Computed values

In3Zn2 (P6_3/mmc, #194), neutral Zn monovacancy (V_Zn), 30-site supercell / r2SCAN / average displacement of first-nearest-neighbor atoms away from the defect site -0.135 Å / maximum host-atom displacement 0.221 Å